Relaxed structures from a DFT study of As on Al's site at the Al core of the perfect 60° dislocation in AlAs (F-43m)

They can include metastable forms and reference structures, such as a clean host or a free molecule. Learned potentials proposed many of the starting structures, and made any amorphous part.

Carriers that the clean core traps (288 Al and 288 As atoms, charge +1, net moment 1 μB), relaxed in r2SCAN:
576
Lattice="18.933 -19.7561 -0.9002 22.6942 19.7561 0.4501 0 0 16.0645" pbc="T T T"
As 24.822 -0.434 -0.265
As 11.148 -0.821 -0.128
As 23.024 -3.706 -0.013
Al 18.341 -2.872 -0.023
Al 25.333 -2.866 -0.01
As 20.884 -6.991 0.149
Al 23.194 -6.17 0.122
As 16.098 -3.747 0.074
As 20.664 -16.872 0.212
Al 23.033 -16.032 0.21
As 23.203 -13.565 0.232
Al 25.56 -12.767 0.244
As 25.62 -10.276 0.216
Al 20.941 -9.454 0.214
As 27.973 -6.918 0.18
Al 16.271 -6.196 0.22
Al 30.311 -5.991 0.24
As 30.358 -3.425 0.151
Al 16.137 -16.056 0.271
As 16.292 -13.601 0.33
Al 18.594 -12.749 0.265
As 18.636 -10.29 0.265
Al 27.962 -9.438 0.251
Al 14.073 -9.504 0.39
As 14.016 -7.076 0.396
Al 11.609 -3.168 0.386
Al 32.9 -2.762 0.449
As 11.782 -10.31 0.516
Al 9.448 -6.411 0.621
As 40.477 -0.437 0.614
Al 35.972 0.433 0.648
As 7.128 -7.075 0.73
As 9.408 -4.023 0.744
As 33.579 -0.365 0.708
As 36.524 2.852 0.786
Al 5.154 -2.848 0.888
Al 34.49 7.034 0.904
Al 32.189 3.943 0.953
As 32.17 6.343 1.007
As 5.726 -0.422 1.077
Al 1.216 0.45 1.057
Al 8.129 0.386 1.098
As 8.851 2.776 1.132
As 29.926 3.113 1.068
Al 29.839 10.269 1.109
As 11.329 6.031 1.24
Al 27.58 7.075 1.177
As 13.674 9.463 1.244
As 27.537 9.497 1.202
Al 11.359 3.501 1.282
As 25.326 6.185 1.299
Al 13.667 6.946 1.305
As 20.682 9.45 1.331
Al 16.023 10.282 1.311
Al 22.989 10.291 1.3
As 23.044 12.75 1.332
As 16.089 12.767 1.313
Al 25.349 13.607 1.289
As 16.255 2.852 1.435
Al 25.459 3.741 1.359
As 18.413 6.158 1.37
Al 20.724 6.988 1.359
Al 18.45 13.57 1.353
As 18.655 16.035 1.413
As 25.529 16.063 1.372
Al 21.031 16.885 1.418
As 14.406 -0.512 1.548
As 23.217 2.859 1.46
Al 18.569 3.693 1.458
Al 16.667 0.402 1.631
As 21.36 -0.438 1.72
As 28.265 -0.367 1.73
Al 23.624 0.423 1.704
As 19.52 -3.712 2.007
As 26.622 -3.654 2.04
Al 21.802 -2.877 1.966
Al 30.255 0.917 2.005
As 24.403 -6.975 2.145
Al 19.708 -6.169 2.15
Al 14.918 -2.918 2.051
Al 28.966 -2.764 2.092
Al 19.55 -16.034 2.229
Al 22.052 -12.739 2.242
As 22.108 -10.271 2.225
Al 24.437 -9.453 2.216
As 17.426 -7.012 2.229
Al 26.73 -6.135 2.167
As 17.221 -16.904 2.267
As 19.726 -13.574 2.266
As 29.124 -10.317 2.277
Al 17.493 -9.464 2.278
As 31.483 -6.885 2.276
Al 15.194 -12.748 2.351
As 15.209 -10.31 2.384
Al 12.863 -6.282 2.415
Al 33.866 -6.135 2.416
As 12.739 -3.854 2.406
Al 10.631 -9.542 2.544
As 34.034 -3.654 2.465
Al 36.471 -2.867 2.526
As 10.601 -7.136 2.607
As 37.028 -0.443 2.646
Al 39.403 0.421 2.631
Al 6.048 -6.221 2.762
Al 8.441 -3.109 2.797
Al 32.657 0.694 2.755
Al 35.52 3.78 2.813
As 6.131 -3.782 2.869
As 33.227 3.062 2.934
As 35.593 6.207 2.893
As 9.052 -0.737 3.044
Al 31.032 7.103 3.037
As 2.299 -0.409 3.057
Al 4.674 0.448 3.097
As 5.242 2.876 3.114
Al 7.671 3.641 3.145
Al 28.777 3.904 3.104
As 30.996 9.512 3.097
As 7.786 6.129 3.158
As 28.74 6.312 3.168
Al 10.157 6.917 3.232
Al 12.509 10.34 3.235
Al 26.411 10.313 3.227
As 12.672 2.749 3.307
As 14.888 6.141 3.331
Al 24.175 7.01 3.312
As 17.195 9.452 3.326
As 24.126 9.461 3.3
Al 19.526 10.274 3.34
As 26.44 12.753 3.28
Al 21.923 13.581 3.35
As 26.608 2.905 3.369
Al 15.002 3.66 3.407
As 21.892 6.162 3.371
Al 17.221 6.976 3.367
As 19.593 12.74 3.357
As 22.13 16.04 3.417
Al 24.466 16.917 3.396
Al 13.166 0.296 3.479
As 19.769 2.862 3.489
Al 22.051 3.706 3.456
As 17.879 -0.436 3.686
Al 20.154 0.416 3.688
Al 27.047 0.493 3.693
As 24.822 -0.433 3.752
As 23.023 -3.705 4.004
Al 18.33 -2.87 3.989
Al 25.333 -2.866 4.006
Al 23.193 -6.169 4.139
As 16.085 -3.741 4.083
As 20.666 -16.873 4.228
Al 23.037 -16.035 4.226
As 23.204 -13.567 4.248
As 25.621 -10.278 4.233
Al 20.941 -9.453 4.23
As 20.884 -6.99 4.166
As 27.973 -6.918 4.197
Al 16.266 -6.19 4.234
As 30.357 -3.425 4.167
Al 16.137 -16.056 4.287
As 16.292 -13.601 4.346
Al 25.562 -12.77 4.262
Al 18.594 -12.748 4.281
As 18.636 -10.289 4.281
Al 27.962 -9.438 4.269
Al 30.31 -5.991 4.257
As 11.141 -0.633 4.346
Al 14.07 -9.495 4.403
As 14.01 -7.065 4.408
Al 11.621 -3.019 4.435
As 11.781 -10.306 4.532
Al 32.899 -2.762 4.466
Al 9.457 -6.379 4.64
As 40.482 -0.438 4.63
As 7.139 -7.061 4.748
As 33.578 -0.365 4.724
Al 35.971 0.433 4.664
As 9.446 -3.99 4.768
As 36.524 2.853 4.802
Al 5.164 -2.843 4.903
Al 34.489 7.038 4.92
Al 32.189 3.944 4.969
As 32.171 6.344 5.024
As 5.771 -0.432 5.089
Al 8.217 0.337 5.06
Al 1.224 0.447 5.072
As 8.862 2.758 5.144
As 29.926 3.114 5.084
Al 29.844 10.281 5.125
Al 27.582 7.08 5.193
As 27.542 9.503 5.218
Al 11.36 3.478 5.279
As 11.333 6.02 5.253
As 25.328 6.188 5.315
Al 13.665 6.943 5.319
As 13.674 9.461 5.26
As 20.683 9.45 5.347
Al 16.023 10.281 5.327
Al 22.99 10.291 5.317
As 16.09 12.767 5.329
As 23.047 12.75 5.348
Al 25.352 13.608 5.305
As 16.254 2.852 5.45
Al 25.46 3.742 5.375
As 18.414 6.159 5.386
Al 20.724 6.988 5.376
Al 18.45 13.57 5.369
As 18.657 16.034 5.429
As 25.537 16.063 5.387
Al 21.033 16.885 5.434
As 23.217 2.86 5.477
Al 18.565 3.694 5.475
As 14.423 -0.515 5.571
As 21.355 -0.436 5.735
As 28.265 -0.367 5.746
Al 16.669 0.403 5.656
Al 23.62 0.423 5.719
As 19.515 -3.71 6.02
Al 21.797 -2.875 5.981
Al 30.255 0.919 6.022
As 26.621 -3.653 6.057
Al 14.919 -2.913 6.077
Al 28.966 -2.763 6.108
Al 19.55 -16.034 6.243
As 22.108 -10.271 6.24
Al 24.437 -9.453 6.231
As 17.422 -7.009 6.242
As 24.403 -6.975 6.161
Al 19.705 -6.167 6.165
Al 26.73 -6.134 6.183
As 17.221 -16.905 6.282
As 19.726 -13.574 6.282
Al 22.052 -12.739 6.256
As 29.124 -10.322 6.293
Al 17.492 -9.461 6.293
As 31.482 -6.887 6.291
Al 15.193 -12.746 6.366
As 15.207 -10.307 6.395
Al 12.862 -6.273 6.431
Al 33.865 -6.136 6.432
As 12.742 -3.852 6.419
As 34.033 -3.655 6.481
Al 36.47 -2.868 6.541
Al 10.63 -9.536 6.56
As 10.601 -7.131 6.623
Al 39.402 0.421 6.644
As 37.028 -0.443 6.66
Al 6.049 -6.218 6.779
Al 8.442 -3.103 6.817
Al 32.657 0.694 6.771
Al 35.52 3.781 6.829
As 6.132 -3.783 6.887
As 33.228 3.062 6.95
As 35.593 6.208 6.908
As 9.026 -0.73 7.107
As 2.312 -0.41 7.07
Al 4.697 0.439 7.097
As 5.246 2.871 7.128
Al 28.777 3.905 7.12
Al 31.032 7.106 7.052
As 30.997 9.514 7.113
Al 7.676 3.625 7.152
As 7.789 6.118 7.172
As 28.74 6.314 7.184
Al 10.16 6.908 7.243
Al 26.412 10.314 7.243
As 12.667 2.741 7.317
As 14.886 6.137 7.346
Al 24.175 7.011 7.328
As 17.195 9.45 7.342
As 24.127 9.461 7.316
Al 12.509 10.337 7.25
As 26.44 12.753 7.297
As 26.609 2.906 7.385
Al 14.995 3.654 7.42
As 21.892 6.162 7.387
Al 17.219 6.974 7.383
Al 19.526 10.273 7.355
As 19.594 12.74 7.373
Al 21.924 13.581 7.365
As 22.133 16.04 7.432
Al 24.471 16.917 7.409
Al 13.14 0.283 7.481
As 19.768 2.863 7.504
Al 22.05 3.706 7.472
As 17.882 -0.436 7.708
Al 20.154 0.417 7.707
Al 27.047 0.494 7.708
As 24.821 -0.433 7.766
As 23.022 -3.704 8.018
Al 18.332 -2.87 8.008
Al 25.331 -2.865 8.021
As 16.09 -3.743 8.105
As 20.666 -16.873 8.242
Al 23.036 -16.035 8.235
As 25.621 -10.279 8.247
Al 20.941 -9.453 8.245
As 20.883 -6.989 8.18
As 27.973 -6.919 8.212
Al 23.192 -6.169 8.154
As 30.357 -3.425 8.183
Al 16.137 -16.056 8.301
As 23.204 -13.567 8.262
Al 25.563 -12.772 8.272
Al 18.594 -12.748 8.296
As 18.635 -10.288 8.296
Al 27.963 -9.439 8.283
Al 16.267 -6.189 8.251
Al 30.31 -5.992 8.272
As 16.292 -13.601 8.359
Al 14.071 -9.497 8.416
As 14.012 -7.069 8.419
Al 11.624 -3.021 8.445
As 11.125 -0.641 8.383
As 11.782 -10.306 8.546
Al 32.899 -2.762 8.481
As 40.48 -0.438 8.642
Al 9.457 -6.379 8.657
As 33.579 -0.365 8.74
Al 35.972 0.433 8.679
As 7.139 -7.063 8.764
As 9.449 -3.992 8.787
As 36.524 2.852 8.817
Al 5.162 -2.843 8.919
Al 34.489 7.037 8.935
Al 32.189 3.944 8.985
As 32.171 6.344 9.039
As 5.76 -0.431 9.117
Al 8.201 0.341 9.113
Al 1.22 0.448 9.078
As 29.926 3.113 9.1
Al 29.843 10.28 9.142
As 8.857 2.758 9.168
Al 27.582 7.08 9.209
As 27.542 9.502 9.235
Al 11.356 3.471 9.289
As 11.332 6.015 9.269
As 25.328 6.187 9.331
Al 13.664 6.941 9.333
As 13.674 9.459 9.276
Al 16.021 10.279 9.342
Al 22.989 10.291 9.332
As 16.089 12.766 9.345
Al 25.351 13.608 9.32
Al 25.46 3.742 9.391
As 18.412 6.156 9.402
Al 20.723 6.987 9.391
As 20.682 9.449 9.363
As 23.046 12.75 9.364
Al 18.449 13.569 9.384
As 18.655 16.034 9.444
As 25.536 16.063 9.404
Al 21.031 16.884 9.447
As 16.25 2.848 9.465
As 23.217 2.86 9.492
Al 18.562 3.691 9.49
As 14.408 -0.52 9.596
Al 16.659 0.398 9.673
Al 23.623 0.424 9.736
As 21.359 -0.437 9.751
As 28.265 -0.367 9.761
As 19.518 -3.711 10.037
Al 21.8 -2.876 9.998
Al 30.255 0.918 10.036
As 26.621 -3.654 10.072
Al 14.921 -2.913 10.096
Al 28.966 -2.764 10.123
Al 24.437 -9.454 10.245
As 24.402 -6.975 10.176
Al 19.707 -6.168 10.181
Al 26.73 -6.135 10.198
As 17.221 -16.904 10.297
Al 19.55 -16.035 10.257
As 19.726 -13.574 10.297
Al 22.052 -12.739 10.27
As 22.107 -10.271 10.255
As 29.124 -10.321 10.308
Al 17.493 -9.462 10.309
As 17.425 -7.01 10.259
As 31.482 -6.887 10.307
Al 15.195 -12.751 10.38
As 15.21 -10.313 10.407
Al 12.865 -6.288 10.442
Al 33.865 -6.136 10.447
As 12.747 -3.868 10.425
As 34.034 -3.655 10.497
Al 10.63 -9.543 10.575
As 10.601 -7.138 10.638
Al 36.471 -2.867 10.557
As 37.029 -0.443 10.676
Al 39.404 0.421 10.659
Al 6.048 -6.222 10.794
Al 8.441 -3.11 10.833
Al 32.658 0.694 10.787
Al 35.52 3.78 10.844
As 6.131 -3.785 10.904
As 35.593 6.207 10.923
As 33.228 3.062 10.965
As 2.288 -0.409 11.084
Al 4.659 0.45 11.101
As 5.239 2.876 11.143
Al 28.777 3.904 11.136
Al 31.032 7.103 11.068
As 30.996 9.511 11.129
As 9.027 -0.737 11.162
Al 7.669 3.637 11.164
As 7.786 6.126 11.188
As 28.74 6.312 11.199
As 12.662 2.74 11.338
Al 10.158 6.91 11.255
Al 24.175 7.01 11.344
As 24.126 9.46 11.332
Al 12.509 10.337 11.265
Al 26.411 10.313 11.258
As 26.439 12.752 11.313
As 26.609 2.905 11.401
Al 14.997 3.652 11.437
As 14.884 6.135 11.362
As 21.891 6.161 11.402
Al 17.218 6.972 11.398
As 17.193 9.449 11.358
Al 19.524 10.272 11.371
As 19.591 12.739 11.389
Al 21.92 13.58 11.38
As 22.126 16.039 11.446
Al 24.461 16.915 11.421
Al 13.16 0.296 11.523
As 19.769 2.862 11.52
Al 22.05 3.706 11.488
As 17.887 -0.438 11.719
Al 20.159 0.417 11.722
Al 27.048 0.493 11.725
As 24.823 -0.433 11.783
As 23.024 -3.705 12.034
Al 18.336 -2.872 12.025
Al 25.333 -2.866 12.038
As 16.091 -3.743 12.123
As 20.884 -6.991 12.196
As 27.973 -6.918 12.228
Al 23.193 -6.17 12.17
As 30.357 -3.425 12.199
As 20.664 -16.873 12.259
Al 16.137 -16.056 12.318
Al 23.033 -16.032 12.252
As 23.202 -13.565 12.278
Al 25.56 -12.767 12.288
Al 18.594 -12.749 12.312
As 18.635 -10.29 12.312
As 25.62 -10.276 12.263
Al 20.941 -9.454 12.262
Al 27.962 -9.438 12.298
Al 16.27 -6.192 12.268
Al 30.31 -5.992 12.288
As 16.292 -13.601 12.377
Al 14.075 -9.511 12.43
As 14.02 -7.084 12.426
As 11.147 -0.69 12.412
Al 11.635 -3.075 12.457
Al 32.9 -2.762 12.497
As 11.782 -10.311 12.561
Al 9.456 -6.397 12.673
As 40.477 -0.438 12.66
Al 35.972 0.433 12.695
As 7.135 -7.069 12.78
As 9.446 -4.008 12.801
As 33.579 -0.365 12.756
As 36.524 2.853 12.834
Al 5.145 -2.849 12.926
Al 32.189 3.942 13.001
Al 34.49 7.033 12.951
As 5.705 -0.425 13.122
Al 1.215 0.449 13.099
Al 8.108 0.367 13.1
As 29.926 3.113 13.116
As 32.17 6.342 13.055
As 8.842 2.762 13.182
Al 27.581 7.077 13.225
Al 29.842 10.274 13.157
Al 11.347 3.479 13.301
As 11.328 6.018 13.285
As 25.327 6.186 13.347
Al 13.664 6.941 13.348
As 13.673 9.459 13.292
As 27.54 9.5 13.25
Al 22.988 10.29 13.348
Al 25.346 13.605 13.335
Al 25.459 3.741 13.407
As 18.413 6.158 13.418
Al 20.724 6.987 13.407
As 20.681 9.449 13.378
Al 16.022 10.279 13.358
As 23.042 12.749 13.379
As 16.088 12.766 13.361
Al 18.449 13.569 13.4
As 25.522 16.061 13.417
As 16.253 2.85 13.482
As 23.217 2.859 13.508
Al 18.566 3.693 13.506
As 18.655 16.034 13.461
Al 21.03 16.884 13.465
As 14.429 -0.512 13.619
Al 16.684 0.403 13.687
As 21.36 -0.438 13.767
As 28.265 -0.367 13.778
Al 23.624 0.423 13.752
Al 21.802 -2.877 14.014
As 19.521 -3.713 14.054
As 26.622 -3.654 14.088
Al 14.933 -2.915 14.118
Al 28.966 -2.764 14.14
Al 30.255 0.917 14.052
As 24.403 -6.975 14.193
Al 19.708 -6.17 14.198
Al 26.73 -6.135 14.215
As 17.22 -16.904 14.315
Al 19.55 -16.034 14.276
As 19.725 -13.574 14.314
Al 22.052 -12.739 14.288
As 22.107 -10.271 14.272
As 29.123 -10.319 14.324
Al 17.493 -9.464 14.326
Al 24.437 -9.453 14.263
As 17.425 -7.012 14.275
As 31.482 -6.886 14.323
Al 15.194 -12.749 14.399
As 15.208 -10.31 14.429
As 12.771 -3.907 14.429
Al 12.877 -6.325 14.454
Al 33.865 -6.136 14.464
As 34.034 -3.655 14.513
Al 10.63 -9.552 14.591
Al 36.471 -2.867 14.574
As 10.604 -7.148 14.654
As 37.028 -0.443 14.693
Al 39.402 0.421 14.678
Al 6.039 -6.234 14.808
Al 8.408 -3.146 14.832
Al 32.658 0.694 14.803
As 6.101 -3.795 14.914
Al 35.52 3.78 14.861
As 35.593 6.207 14.94
As 33.228 3.062 14.982
As 8.872 -0.734 15.143
As 2.287 -0.408 15.106
Al 4.655 0.457 15.132
Al 31.031 7.099 15.084
As 30.994 9.507 15.145
As 5.237 2.88 15.161
Al 7.664 3.644 15.183
Al 28.776 3.903 15.152
As 7.783 6.131 15.205
As 28.739 6.31 15.216
Al 10.155 6.913 15.273
As 24.123 9.458 15.348
Al 12.509 10.338 15.282
Al 26.408 10.309 15.274
As 26.431 12.747 15.328
As 12.661 2.784 15.364
As 26.608 2.904 15.417
As 14.888 6.146 15.379
As 21.891 6.161 15.419
Al 17.223 6.977 15.415
Al 24.174 7.008 15.36
As 17.195 9.452 15.374
Al 19.526 10.274 15.388
As 19.592 12.74 15.405
Al 21.922 13.58 15.397
Al 24.462 16.916 15.442
Al 13.229 0.383 15.537
As 19.77 2.862 15.536
Al 15.013 3.668 15.457
Al 22.052 3.706 15.504
As 22.127 16.04 15.465
As 17.891 -0.438 15.738
Al 20.163 0.417 15.739
Al 27.048 0.493 15.741
